compound & case & theory & remark & result \\
\hline
wurtzite AlN with Ca on 16.7% of the cation sites and Hf on 16.7% of the cation sites & (0001) film at +3% biaxial strain, one quasi-random Al32Ca8Hf8N48 cell, single domain & r2SCAN & not checked against measurements & elastic constant C11 243 GPa; elastic constant C12 107 GPa; elastic constant C13 105 GPa; elastic constant C33 173 GPa; elastic constant C44 99 GPa \\
Lu-substituted polar orthorhombic ZrO$_2$ with Lu on 6.25% of cation sites and 1.56% of the O sites vacant to compensate it & one Zr$_{30}$Lu$_2$O$_{63}$ quasi-random supercell as a single-domain (001) film, equibiaxial strain of 0%, Voigt axes set with 1 on the long axis and 3 on the polarization vector counted from the fluorite structure & PBEsol & not checked against measurements & elastic constant C11 351 GPa; elastic constant C22 365 GPa; elastic constant C33 362 GPa; elastic constant C23 126 GPa; elastic constant C13 114 GPa; elastic constant C12 144 GPa \\